| compound | space group | case | functional | result |
|---|---|---|---|---|
| Sc-Au-Cu-Zn compound Sc₃Au₂CuZn₃ | P31m, #157 | neutral vacancy on the gold sublattice (VAu), 27-atom cell | DFT (PBEsol) | DOS within ~0.4 eV of E_F 0.670 states/eV per atom |
| Nb-Mn-Fe compound Nb₄Mn₃Fe | Pmmm, #47 | neutral niobium on the manganese site (NbMn) (site 1 of 2), 32-atom cell | r2SCAN meta-GGA | DOS within ~0.4 eV of E_F 0.587 states/eV per atom; spin polarization P close to the Fermi level 22.10 %; total spin magnetic moment of the cell 3.851 Bohr magnetons; largest local spin magnetic moment μ_spin 1.646 Bohr magnetons |
| SrHfSb₂ (strontium hafnium antimonide) | R3̄m, #166 | - | DFT-LDA | DOS within ~0.4 eV of E_F 0.259 states/eV per atom |
| La₈P₃NS₃ | R3̄m, #166 | - | BEEF-vdW | DOS within ~0.4 eV of E_F 0.664 states/eV per atom |
| Mn2FeGaC | P4/mmm | - | r2SCAN meta-GGA | DOS within ~0.4 eV of E_F 0.451 states/eV per atom; spin polarization P close to the Fermi level -27.34 %; largest local spin magnetic moment μ_spin 3.135 Bohr magnetons |
| Hf₃Zr₃C₄N₂ | P3̄m1, #164 | neutral carbon on the nitrogen site (CN), 36-atom cell | HSE06 hybrid DFT | DOS within ~0.4 eV of E_F 0.139 states/eV per atom |
| YSi3 | I4/mmm | Ti substituting for Y (site 2 of 2), 25% Ti | HSE06 hybrid DFT | DOS within ~0.4 eV of E_F 0.367 states/eV per atom |
| Ni2AgSn4 | C2/m | - | HISS | DOS within ~0.4 eV of E_F 0.264 states/eV per atom |